Calculated properties

We ran r²SCAN on La4CuGa (P21/m) and found that its unscreened intraband plasma energy is 2.37 eV, its minimum Drude plasma frequency over polarization directions is 2.31 eV, its position of the lowest plasmon resonance is 10.98 eV, its localised surface plasmon Q factor (−ε_1/ε_2) for 633 nm light is 0.41, its percentage of solar radiation absorbed by an opaque slab is 35 % and its daylight transmittance of a 10 nm film is 21 %.
When Mg5HfPd6 (Immm) is calculated with r²SCAN, the unscreened intraband plasma energy is 5.15 eV, the minimum Drude plasma frequency over polarization directions is 4.66 eV, the position of the lowest plasmon resonance is 12.40 eV, the localised surface plasmon Q factor (−ε_1/ε_2) for 633 nm light is 0.75, the percentage of solar radiation absorbed by an opaque slab is 31 % and the daylight transmittance of a 10 nm film is 33 %.
When Ba2CaPt4Sn3 (P-4m2) is calculated with r²SCAN, the unscreened intraband plasma energy is 3.43 eV, the minimum Drude plasma frequency over polarization directions is 2.73 eV, the position of the lowest plasmon resonance is 11.71 eV, the localised surface plasmon Q factor (−ε_1/ε_2) for 633 nm light is 0.50, the percentage of solar radiation absorbed by an opaque slab is 45 % and the daylight transmittance of a 10 nm film is 44 %.
When SrLaMg2 (Fm-3m) is calculated with r²SCAN, the unscreened intraband plasma energy is 3.44 eV, the position of the lowest plasmon resonance is 9.69 eV, the localised surface plasmon Q factor (−ε_1/ε_2) for 633 nm light is 0.44, the percentage of solar radiation absorbed by an opaque slab is 41 %, the daylight transmittance of a 10 nm film is 39 % and the average interband contribution to Im(ε) in the 800–2500 nm range is 29.
We ran r²SCAN on Y5Ni2Al3 (Cmcm) and found that its unscreened intraband plasma energy is 2.00 eV, its minimum Drude plasma frequency over polarization directions is 1.63 eV, its position of the lowest plasmon resonance is 13.15 eV, its localised surface plasmon Q factor (−ε_1/ε_2) for 633 nm light is 0.09, its percentage of solar radiation absorbed by an opaque slab is 44 % and its daylight transmittance of a 10 nm film is 29 %.
When MgHf3Ir4 (R-3m) is calculated with r²SCAN, the unscreened intraband plasma energy is 4.98 eV, the minimum Drude plasma frequency over polarization directions is 4.78 eV, the position of the lowest plasmon resonance is 16.47 eV, the percentage of solar radiation absorbed by an opaque slab is 47 %, the daylight transmittance of a 10 nm film is 37 % and the hyperbolic bandwidth is 0.00 eV.
When Ba6ON2F3 (C2/m) is calculated with r²SCAN, the unscreened intraband plasma energy is 2.72 eV, the minimum Drude plasma frequency over polarization directions is 2.67 eV, the position of the lowest plasmon resonance is 1.26 eV, the above-plasmon transparency window width is 0.94 eV, the percentage of solar radiation absorbed by an opaque slab is 73 % and the daylight transmittance of a 10 nm film is 86 %.
We ran r²SCAN on Pd2Cu3Au3 (Immm) and found that its unscreened intraband plasma energy is 6.49 eV, its minimum Drude plasma frequency over polarization directions is 6.16 eV, its localised surface plasmon Q factor (−ε_1/ε_2) for 633 nm light is 0.74, its percentage of solar radiation absorbed by an opaque slab is 30 %, its daylight transmittance of a 10 nm film is 31 % and its hyperbolic bandwidth is 0.00 eV.
When Y2NiP (Amm2) is calculated with r²SCAN, the unscreened intraband plasma energy is 2.82 eV, the minimum Drude plasma frequency over polarization directions is 1.94 eV, the position of the lowest plasmon resonance is 14.97 eV, the percentage of solar radiation absorbed by an opaque slab is 53 %, the daylight transmittance of a 10 nm film is 28 % and the hyperbolic bandwidth is 0.00 eV.
We ran r²SCAN on antiperovskite La3InC and found that its unscreened intraband plasma energy is 2.10 eV, its position of the lowest plasmon resonance is 7.35 eV, its localised surface plasmon Q factor (−ε_1/ε_2) for 633 nm light is 0.02, its percentage of solar radiation absorbed by an opaque slab is 50 %, its daylight transmittance of a 10 nm film is 30 % and its average interband contribution to Im(ε) in the 800–2500 nm range is 23.
We ran r²SCAN on NbAu4Zn3 (P4/mmm) and found that its unscreened intraband plasma energy is 6.96 eV, its minimum Drude plasma frequency over polarization directions is 5.33 eV, its position of the lowest plasmon resonance is 11.46 eV, its localised surface plasmon Q factor (−ε_1/ε_2) for 633 nm light is 0.45, its percentage of solar radiation absorbed by an opaque slab is 28 % and its daylight transmittance of a 10 nm film is 26 %.
When ScPdSn (P-62m) is calculated with r²SCAN, the unscreened intraband plasma energy is 3.53 eV, the minimum Drude plasma frequency over polarization directions is 2.87 eV, the position of the lowest plasmon resonance is 14.39 eV, the percentage of solar radiation absorbed by an opaque slab is 49 %, the daylight transmittance of a 10 nm film is 27 % and the hyperbolic bandwidth is 0.00 eV.